Simulation summary

Crystal; Symmetry; Case; Theory; Remark; Result
AlN (aluminum nitride); P63mc; ordered Si-for-N substitution (1 per 8 N sites), wurtzite-type, uncharged Al8N7Si cell in space group P3m1, [0001] tensile loading with all other stresses relaxed to zero; r2SCAN; run without spin, though a magnetic state lies lower at the highest stress; "relative change in volume ΔV/V_0 under 10.4% tensile strain 6.9 %; relative change in volume ΔV/V_0 under 10.7% tensile strain 7.2 %; relative change in volume ΔV/V_0 under 11% tensile strain 7.4 %"
Si (silicon); Fd-3m; ordered B-for-Si substitution (1 per 16 Si sites), charge-neutral Si15B cell with F-43m symmetry, sheared on the (111) plane in the [11-2] direction, remaining stresses relaxed to zero; r2SCAN; -; ΔV/V_0 at shear strain γ = 42% -4.4 %
InP (indium(III) phosphide); F-43m; (111)[11-2] shear superimposed on a constant hydrostatic tensile stress of 2 GPa, other stress components relaxed, stress and strain relative to the hydrostatic state; r2SCAN; -; "ΔV/V_0 at shear strain γ = 21% -1.4 %; ΔV/V_0 at shear strain γ = 24.5% -1.9 %; ΔV/V_0 at shear strain γ = 28% -2.5 %; ΔV/V_0 at shear strain γ = 31.5% -3.2 %; ΔV/V_0 at shear strain γ = 35% -4.0 %; ΔV/V_0 at shear strain γ = 38.5% -4.9 %"
GaAs; F-43m; under a constant hydrostatic pressure of 8 GPa, in shear on (111) along [11-2], other stresses relaxed, stress and strain counted from the hydrostatic state; r2SCAN; -; "ΔV/V_0 at shear strain γ = 21% -1.1 %; ΔV/V_0 at shear strain γ = 24.5% -1.6 %; ΔV/V_0 at shear strain γ = 28% -2.2 %; ΔV/V_0 at shear strain γ = 31.5% -2.8 %; ΔV/V_0 at shear strain γ = 35% -3.6 %"
MgO; Fm-3m; in tension along [100], other stresses relaxed; r2SCAN; past the first instability in r2SCAN; "relative change in volume ΔV/V_0 under 12.5% tensile strain 7.5 %; relative change in volume ΔV/V_0 under 15% tensile strain 9.2 %; relative change in volume ΔV/V_0 under 17.5% tensile strain 10.9 %; relative change in volume ΔV/V_0 under 20% tensile strain 12.6 %; relative change in volume ΔV/V_0 under 22.5% tensile strain 14.4 %"
GaN (gallium(III) nitride); P63mc; B4 phase, fixed isotropic pressure 4 GPa, tensile axis [2-1-10], all other stresses relaxed, hydrostatic state as the reference for stress and strain; r2SCAN; -; relative change in volume ΔV/V_0 under 26.2% tensile strain 3.6 %
C (carbon); P63/mmc; graphitic lattice, [1-100] shear loading on (0001), otherwise stress-free; r2SCAN+rVV10; past the peak, where the crystal may have given way; ΔV/V_0 at shear strain γ = 7% 0.3 %
TiN (titanium mononitride); Fm-3m; under equibiaxial tensile strain in the (111) plane, relaxed along the normal; r2SCAN; past the first instability in r2SCAN; "relative volume change at 10% biaxial strain 14.0 %; relative volume change at 12% biaxial strain 16.8 %; relative volume change at 14% biaxial strain 19.3 %; relative volume change at 16% biaxial strain 21.5 %; relative volume change at 18% biaxial strain 22.7 %; relative volume change at 19% biaxial strain 22.6 %"
LiNbO3; R3c; LiNbO3-type structure, in uniaxial strain normal to (11-20), lateral lattice held; r2SCAN; -; "relative change in volume ΔV/V_0 under 1.2% tensile strain 1.2 %; relative change in volume ΔV/V_0 under 3% tensile strain 3.0 %; relative change in volume ΔV/V_0 under 6% tensile strain 6.0 %; relative change in volume ΔV/V_0 under 7.5% tensile strain 7.5 %; relative change in volume ΔV/V_0 under 8.1% tensile strain 8.1 %; relative change in volume ΔV/V_0 under 9% tensile strain 9.0 %"
CoSi2 (cobalt disilicide); Fm-3m; fluorite-type structure, under a constant hydrostatic pressure of 8 GPa, in shear on (001) along [110], other stresses relaxed, stress and strain counted from the hydrostatic state; r2SCAN; past the first instability in r2SCAN; "ΔV/V_0 at shear strain γ = 14% 0.4 %; ΔV/V_0 at shear strain γ = 15.8% 0.6 %; ΔV/V_0 at shear strain γ = 16.6% 0.7 %; ΔV/V_0 at shear strain γ = 17.5% 0.8 %; ΔV/V_0 at shear strain γ = 21% 1.0 %; ΔV/V_0 at shear strain γ = 24.5% 1.4 %"